First-principles data

At the r2SCAN+D3(BJ)-ATM level, Al3GaP3As (space group Pmm2, #25) shows a lowest zone-center optical phonon frequency (negative if imaginary) of 94.73 cm-1, a mean electronic dielectric constant ε_∞ of 8.035 and a polarization-averaged long-wavelength refractive index of 2.835.
At the PBEsol level, Mg2Rh4GaSi (space group P4/mmm, #123) shows a mean atomic volume of 13 A^3/atom.
According to SevenNet-l3i5 (machine-learned potential), NaAuZn2Sn (space group I4mm, #107) has an E_f of -0.2 eV atom⁻¹.
According to PET-OMAD-S (machine-learned potential), D019 AlZr3 has an E_f of -0.3 eV atom⁻¹.
According to optB88-vdW, BeZn3SeTe2S (space group Pmm2) has a calculated band gap E_g of 1.2 eV.
At the PBEsol level, Ti4CP2N (space group P-3m1) shows a calculated band gap E_g of 0.0 eV.
At the PBEsol level, La2In3GaAl4 (space group Amm2, #38) shows an E_f of -0.3 eV atom⁻¹.
At the PET-MAD-S 1.6 (machine-learned potential) level, CaRhCu4 (space group F-43m) (remark: without LO-TO splitting) shows a highest phonon wavenumber at q = 0 (without LO–TO splitting) of 316 cm-1.
According to r2SCAN, MoRuGe (space group P-6m2, #187) has an E_f of -0.1 eV atom⁻¹.
According to BLYP, LuAgSn (space group P63mc) has an average DOS within approximately ±0.2 eV of the Fermi level of 0.158 states/eV per atom.
At the r2SCAN level, D019 Fe3Sn (space group P63/mmc, #194) (-1.2% (0001) biaxial strain) (remark: without LO-TO splitting) shows a highest phonon wavenumber at q = 0 (without LO–TO splitting) of 270 cm-1.
At the r2SCAN0 level, Ga3BAs4 (space group P-4m2, #115) (using the Ga3BP4 cell parameters) shows a calculated minimum vertical band gap of 1.807 eV.
According to HSE06, AgF3 (space group R-3c) (remark: doubtful) has a mean atomic volume of 17 A^3/atom.
At the r2SCAN level, ZnHg2Te3 (space group I212121, #24) (remark: doubtful: the cell and its end members may not have kept one structure) shows a mixing enthalpy with respect to P6422 ZnTe and P6422 HgTe of 10.12 meV/atom.
At the WC level, TaMo3 (space group Fm-3m, #225) shows a lowest zone-center optical phonon frequency (negative if imaginary) of 190.1 cm-1.
At the SevenNet-l3i5+D3(BJ) (machine-learned potential) level, Cd3S2Te (space group I-4m2, #119) shows a highest zone-center phonon frequency of the computed cell of 273.6 cm-1.
According to r2SCAN+D3(BJ), Cs2GeF2Cl4 (space group I4/mmm, #139) (under 4 GPa pressure) has a calculated band gap E_g of 3.1 eV.
According to r2SCAN+D3(BJ), AlPS2Se2 (space group C2, #5) (remark: doubtful) has a hole effective mass (harmonic mean over directions) of 0.821 m_0.
According to r2SCAN+rVV10, Mg2CuIn (space group Cmmm, #65) has an E_f of 0.0 eV atom⁻¹.
According to r2SCAN, Hg5SSeTe3 (space group R3m, #160) (-1% uniaxial strain parallel to [0001]) has a lowest zone-center optical phonon frequency (negative if imaginary) of 12.36 cm-1.
At the r2SCAN level, Ba2CoGa (space group R3m) (+0.5% uniaxial strain along [11-20]) shows a calculated band gap E_g of 0.0 eV.
According to HSE06, Zr4LiCu (space group Cmmm) has an average DOS within approximately ±0.2 eV of the Fermi level of 0.455 states/eV per atom.
According to PBEsol, CaMgAgLa (space group F-43m, #216) has an E_f of -0.2 eV atom⁻¹.
At the TPSS level, L21 MnNi2Al shows a calculated band gap E_g of 0.0 eV.
At the DD-RSH-CAM+SOC level, CdZn5S4Se2 (space group P3m1, #156) (under +1.12% shear between [11-20] and [1-100]) shows a calculated minimum vertical band gap of 2.167 eV.
At the SOGGA level, β1-Mg3Nd shows a lowest zone-center optical phonon frequency (negative if imaginary) of 167.7 cm-1.
At the HSE06 level, SrMg4Sc (space group F-43m, #216) shows an E_f of 0.0 eV atom⁻¹.
At the r2SCAN+D3(BJ) level, VSnS3Te (space group P3m1, #156) shows an average DOS within approximately ±0.2 eV of the Fermi level of 0.610 states/eV per atom, an electron spin polarization in an energy window around E_F of 67.40 % and a largest local magnetic moment (spin contribution) of 1.484 μ_B.
According to r2SCAN-L, CaMg2VO4 (space group Cmmm, #65) (remark: not the ground state) has a calculated band gap E_g of 0.2 eV.
At the PET-OMat-S (machine-learned potential) level, Pb2SnSTe2 (space group P3m1, #156) (+0.8% (0001) biaxial strain) shows a mean atomic volume of 32 A^3/atom.
According to rev-vdW-DF2, Ca2Mg2Au4AlGa (space group C222, #21) (-3% (010) biaxial strain) (remark: doubtful) has an average DOS within approximately ±0.2 eV of the Fermi level of 0.407 states/eV per atom.
At the r2SCAN level, Zr3Ti3CuSe2 (space group P-62m, #189) shows a mean atomic volume of 18 A^3/atom.